DFT results

2H-MoSe2 (P63/mmc) with P on 1.56% of the Se sites (5.0×10²⁰ cm⁻³), bulk layered crystal, periodic array of neutral dopants, at the undoped r2SCAN+rVV10 lattice, no spin-orbit coupling; LAK on r²SCAN+rVV10 geometries (remark: not checked against measurements); exchange splitting of the valence band maximum (minority minus majority spin) 0.037 eV